[r²SCAN] BaNbF7 (P2_1/m): effective mass of holes in the b direction = 5.5 mₑ, effective mass of holes in a direction inclined at 10° to [10−1] = 11 mₑ, effective mass of holes in a direction inclined at 9° to [101] = 15 mₑ
[r2SCAN+rVV10] Cs4RbK3Cl8 (R-3m): in-plane (ab) hole effective mass = 5.3 mₑ, c-axis hole effective mass = 5.8 mₑ
[r2SCAN+rVV10] Rb5I4Br (I4/mmm): in-plane (ab) hole effective mass = 1.8 mₑ, c-axis hole effective mass = 34 mₑ
[r2SCAN+U+rVV10] Na6Mn3Cl14 (P3): in-plane (ab) hole effective mass = 49 mₑ, c-axis hole effective mass = 6.4 mₑ
[r2SCAN+rVV10] C6H20CuN10 (P-1): effective mass of holes in a direction inclined at 16° to [011] = 6.7 mₑ, effective mass of holes in a direction inclined at 13° to [1−11] = 14 mₑ, effective mass of holes in a direction inclined at 15° to [110] = 49 mₑ
[r2SCAN+U] VOF2 (P1): effective mass of holes in the b direction = 2.3 mₑ
[r2SCAN+U] Rb2VO3 (Cmcm): c-axis hole effective mass = 17 mₑ
[r2SCAN+rVV10] K5CuTeS2 (P4/mmm): in-plane (ab) hole effective mass = 2.8 mₑ, c-axis hole effective mass = 6.4 mₑ
[r2SCAN+U] LiFeSiO4 (Pc): effective mass of holes in a direction inclined at 23° to [101] = 4.3 mₑ, effective mass of holes in a direction inclined at 8° to [10−1] = 18 mₑ
[r²SCAN] NaPrO2 (I4_1/amd): in-plane (ab) hole effective mass = 0.68 mₑ
[r2SCAN+rVV10] BaBi2Te4 (Cmcm): mh* (∥ a) = 1.2 mₑ, effective mass of holes in the b direction = 1.5 mₑ, c-axis hole effective mass = 1.8 mₑ
[r²SCAN] Na2BaHgF8 (P2/m): mh* (3° from c) = 1.1 mₑ, hole effective mass at 3° from the normal to the bc plane = 19 mₑ
[r2SCAN+rVV10] CdS6I2 (C2/m): c-axis hole effective mass = 1.4 mₑ, effective mass of holes in the b direction = 14 mₑ
[r2SCAN+rVV10] NpOBr (R-3m): in-plane (ab) hole effective mass = 8.0 mₑ, c-axis hole effective mass = 18 mₑ
[r2SCAN+U] Mn3Fe(PO4)4 (Pm): effective mass of holes in the b direction = 0.60 mₑ, mh* along [101] = 20 mₑ, effective hole mass along a direction 26° from the a axis = 31 mₑ
[r2SCAN+rVV10] Rb2Te2 (P-62m): in-plane (ab) hole effective mass = 3.4 mₑ, c-axis hole effective mass = 0.70 mₑ
[r2SCAN+rVV10] Ca6As2PI3 (C2/m): effective mass of holes in the b direction = 1.6 mₑ, mh* (∥ a) = 1.6 mₑ, hole effective mass mh* normal to the (001) plane = 2.6 mₑ
[r2SCAN+rVV10] K2AuH (Cmcm): mh* (∥ a) = 0.51 mₑ, c-axis hole effective mass = 2.7 mₑ, effective mass of holes in the b direction = 8.2 mₑ
[r²SCAN] alpha-AgVO3: hole effective mass mh* at 34° from the (001) normal = 1.2 mₑ, effective hole mass along a direction 34° from the a axis = 3.7 mₑ, effective mass of holes in the b direction = 4.4 mₑ
[r2SCAN+U+rVV10] K3Tl3MnBr8 (R-3m): in-plane (ab) hole effective mass = 2.2 mₑ, c-axis hole effective mass = 0.59 mₑ
[r2SCAN+rVV10] Cs5HI4 (I4): c-axis hole effective mass = 2.6 mₑ
[r2SCAN+rVV10] ThS2Br2 (C2/m): mh* along [101] = 1.5 mₑ, effective mass of holes in a direction inclined at 2° to [10−1] = 14 mₑ
[r2SCAN+rVV10] Cs2SiP2 (Ibam): c-axis hole effective mass = 0.45 mₑ, effective mass of holes in the b direction = 1.4 mₑ, mh* (∥ a) = 1.9 mₑ
[r2SCAN+rVV10] RbAuI2Br (C2/m): effective mass of holes in the b direction = 0.19 mₑ, mh* (4° from c) = 0.20 mₑ, hole effective mass at 4° from the normal to the bc plane = 1.6 mₑ